Computed values

LiTl₂CuS₂ [Ibam, #72] / r2SCAN+rVV10 / m*_h,∥c: 0.36 m0 / hole effective mass along the b axis: 0.99 m0 / a-axis hole effective mass: 1.4 m0
MnZrSe₃ [P2₁/m, #11] / HSE / calculated electronic band gap: 0.85 eV